First-principles data

Co2F5 (P-1) by r²SCAN+U → spin splitting between the valence band edges 0.66 eV, conduction band edge splitting ΔE_c between spin channels 3.06 eV